DFT results

crystal  symmetry  case  method  remark  substitution energy [eV]
WHfS₂Te₂  P-6m2  substitutional Cl impurity at the Te site, 1 in every 8 substituted  PBE+D3(BJ)  -  -1.80
Co₃NiSi₈  Pmmm  substitutional Zn impurity at the Co site (site 2 of 2), 1 in every 6 substituted  MACE-MPA-0 (machine-learned potential)  -  3.40
orthorhombic PtSi  Pnma  substitutional Ga impurity at the Si site, 1 in every 16 substituted  PBE  doubtful: it includes the strain energy of another functional's geometry  -0.32
SrAg4SbBi  R3m  Hg substituting for Ag (next to 9 Ag, 1 Bi, 3 Sb and 1 Sr), 1 in 16  PET-MAD-S 1.6 (machine-learned potential)  -  0.49
MgCd₂ZnS₂O₂  Amm2  substitutional Cl impurity at the S site (next to 2 Zn), 1 in every 8 substituted  PET-OMat-S (machine-learned potential)  -  -0.08
InGaN₂  P3m1  substitutional Sc impurity at the In site, 1 in every 9 substituted  PBE  -  -3.53
ScInN2  R-3m  Ge substituting for In, under -2% of biaxial strain in the (0001) plane ({111} on the underlying cubic axes), 1 in 7  SevenNet-0 (machine-learned potential)  -  0.92
TaNbC2  R-3m  P substituting for C, 1 in 14  SCAN  doubtful: it includes the strain energy of another functional's geometry  1.57
Pt₂AgZn  P4/mmm  substitutional Au impurity at the Ag site, 1 in every 8 substituted  PBE  -  0.01
Ti₄Sb₃  I-43d  substitutional Ga impurity at the Sb site, 1 in every 12 substituted  PBEsol  -  0.23
GaSc₃O₆  R-3  substitutional Cd impurity at the Sc site (site 1 of 2), 1 in every 12 substituted  r2SCAN  -  8.58
MgHgSe2  P-4m2  S substituting for Se, 1 in 16  PBE  -  -0.07
Hg₂Zn₄Se₃Te₃  P3m1  substitutional I impurity at the Te site (site 2 of 3), 1 in every 9 substituted  PET-MAD-S 1.6 (machine-learned potential)  -  0.12
rhombohedral BiFeO₃  R3c  substitutional Sn impurity at the Bi site, 1 in every 6 substituted  PBE  -  0.10
Ba3Hf2SnO9  P4/mmm  Rb substituting for Ba (site 2 of 2), 1 in 6  PBEsol  doubtful  4.61
Ni2Al5  P63/mmc  Fe substituting for Ni (9-fold site), 1 in 8  r2SCAN  -  0.79
LaRu₂P₂  I4/mmm  substitutional Se impurity at the P site, 1 in every 10 substituted  PBE  doubtful: it includes the strain energy of another functional's geometry  1.31
ScGaO₃  R-3  substitutional Sn impurity at the Sc site, 1 in every 8 substituted  SCAN  doubtful: it includes the strain energy of another functional's geometry  7.10
InAl₄P₃As₂  Imm2  substitutional Ge impurity at the Al site (site 3 of 4), 1 in every 12 substituted  PBEsol  -  1.81
Li7Mg  P-6m2  Ag substituting for Mg, 1 in 6  r2SCAN  -  -0.23
cubic GaSb  -  substitutional Si impurity at the Sb site, 1 in every 16 substituted  MACE-MPA-0 (machine-learned potential)  -  0.62
AlB₂P₂As  Imm2  substitutional Si impurity at the Al site, 1 in every 5 substituted  MACE-MPA-0 (machine-learned potential)  -  0.51
CdInGaO₄  Imma  substitutional N impurity at the O site (next to 1 Cd, 1 Ga and 2 In), 1 in every 16 substituted  PBE  -  4.86
WVS₂Te₂  P3m1  substitutional Bi impurity at the Te site (next to 3 V), 1 in every 8 substituted  rSCAN  doubtful: it includes the strain energy of another functional's geometry  0.74
Si₅GeN₈  Pm  substitutional O impurity at the N site (site 3 of 8), 1 in every 16 substituted  PBE  -  0.03
Hf₄Co₇Ge₆  Im-3m  substitutional Zn impurity at the Co site (6-fold site), 1 in every 14 substituted  SevenNet-0 (machine-learned potential)  -  0.38
elpasolite Rb2NaYF6  Fm-3m  Zr substituting for Y, 1 in 4  PET-OMat-S (machine-learned potential)  -  1.47
demicheleite-(Br) (BiSBr)  Pnma  substitutional I impurity at the S site, 1 in every 8 substituted  PBE+D3(BJ)  -  1.03
TaWTe₄  P-6m2  substitutional Nb impurity at the W site, 1 in every 4 substituted  rev-vdW-DF2  -  -1.40
inverse spinel Mg₂SnO₄  Imma  substitutional In impurity at the Sn site, 1 in every 4 substituted  LDA  doubtful: it includes the strain energy of another functional's geometry  2.78
RuCu₂Al₆  P-3m1  substitutional Pd impurity at the Cu site, 1 in every 8 substituted  PBE  doubtful: it includes the strain energy of another functional's geometry  -1.30
rock-salt TiN  Fm-3m  O substituting for N, 1 in 16  LDA  doubtful: it includes the strain energy of another functional's geometry  -1.42